Computed values

hybrid DFT (HSE06) gives orthorhombic Ta₂Mo₄RuIr in Pmmm an energy of formation of -0.15 eV/atom. r²SCAN-L gives monoclinic Pt₂NiCu₃ in C2/m (remark: doubtful: it includes the strain energy of another functional's geometry) an energy of formation of -0.11 eV/atom. DFT (r2SCAN) gives hexagonal Ti₄Co₃ in P6₃/m an energy of formation of -0.20 eV/atom. hybrid DFT (HSE06) gives orthorhombic Pd₈AuSn₂ in Immm (remark: doubtful: it includes the strain energy of another functional's geometry) an energy of formation of -0.51 eV/atom. optB88-vdW predicts that rhombohedral Hf₃S₂SeTe₃ in R3 (remark: doubtful: it includes the strain energy of another functional's geometry) has an energy of formation of -1.29 eV/atom. DFT-PBEsol predicts that orthorhombic Ba₂Mg₄AgAuSi₂ in Amm2 has an energy of formation of -0.40 eV/atom. hybrid DFT (HSE06) predicts that monoclinic NaSnF₂Br in P2₁/m (remark: doubtful: it includes the strain energy of another functional's geometry) has an energy of formation of -2.09 eV/atom. hybrid DFT (HSE06) gives tetragonal Ca₃AgIn₂ in P4/mmm (remark: doubtful: it includes the strain energy of another functional's geometry) an energy of formation of -0.41 eV/atom. DFT-PBEsol predicts that MgSc2Hf in R-3m has an energy of formation of 0.01 eV/atom. DFT (r2SCAN) gives hexagonal Ru₄Rh₃ in P6₃/m an energy of formation of 0.00 eV/atom. DFT (LDA) gives SrTcO3 in C2/m (remark: doubtful: it includes the strain energy of another functional's geometry) an energy of formation of -2.41 eV/atom. DFT-PBEsol gives orthorhombic Au₂Ag₃Cu₂ in Cmmm an energy of formation of -0.01 eV/atom. DFT (r2SCAN) predicts that rhombohedral Nb₂Mn₃Ge in R3̄m (remark: doubtful) has an energy of formation of -0.19 eV/atom. r²SCAN+rVV10 predicts that orthorhombic Cd₃Zn₂S₃Se₂ in Imm2 (remark: doubtful: it includes the strain energy of another functional's geometry) has an energy of formation of -0.83 eV/atom. DFT-PBEsol predicts that monoclinic TiVO₄ in P2₁/m has an energy of formation of -2.72 eV/atom. MACE-MPA-0 (machine-learned potential) gives Na3LiH12Si8O24 in P1 an energy of formation of -2.21 eV/atom. DFT-PBEsol predicts that tetragonal Nb₈Ru in I4/mmm has an energy of formation of -0.12 eV/atom. DFT-PBEsol predicts that hexagonal SrRuO₃ (monostrontium ruthenate) in P6₃/mmc (remark: doubtful) has an energy of formation of -1.88 eV/atom. MACE-MPA-0 (machine-learned potential) gives cubic HfMnIrRh in F4̄3m an energy of formation of -0.68 eV/atom. AM05 predicts that rhombohedral VRu₃Te₆ in R3̄ (remark: doubtful: it includes the strain energy of another functional's geometry) has an energy of formation of -0.22 eV/atom. DFT (r2SCAN) predicts that trigonal BaMgZn₂Ga₂ in P3̄m1 has an energy of formation of -0.34 eV/atom. hybrid DFT (HSE06) predicts that tetragonal Ca₄SnP in P4/mmm (remark: doubtful: it includes the strain energy of another functional's geometry) has an energy of formation of -0.79 eV/atom. SevenNet-0 (machine-learned potential) predicts that monoclinic Na₃BiO₄ in P2/c has an energy of formation of -1.41 eV/atom. Experiment gives it a formation enthalpy of -291 kcal/mol (298 K). r²SCAN+rVV10 gives trigonal Hf₃Zr₆Ti₃Fe₂Se₄ in P31m an energy of formation of -0.64 eV/atom. SCAN predicts that Al8P5BiAs2 in Pm (remark: doubtful: it includes the strain energy of another functional's geometry) has an energy of formation of -0.58 eV/atom. SevenNet-l3i5 (machine-learned potential) predicts that rhombohedral LiSc₂BiO₆ in R3 has an energy of formation of -2.34 eV/atom. DFT (LDA) predicts that tetragonal Rb₂FeH₄ in I4/mmm (remark: doubtful: it includes the strain energy of another functional's geometry) has an energy of formation of 0.00 eV/atom. PET-MAD-S 1.6 (machine-learned potential) gives Y3CuAl5 in P-62m an energy of formation of -0.54 eV/atom. DFT-PBEsol predicts that Ba5SrPd4Cd4 in C2/m (remark: doubtful: it relaxed to a cell whose proportions differ from the given one's by over 8%) has an energy of formation of -0.40 eV/atom. DFT-PBEsol gives orthorhombic AgTaS₃ in Cmcm an energy of formation of -0.74 eV/atom. MS1 predicts that MgZr2Sn in I4/mmm (remark: doubtful: it includes the strain energy of another functional's geometry) has an energy of formation of -0.39 eV/atom. DFT (r2SCAN) predicts that monoclinic CsSnSb in C2/m has an energy of formation of -0.44 eV/atom.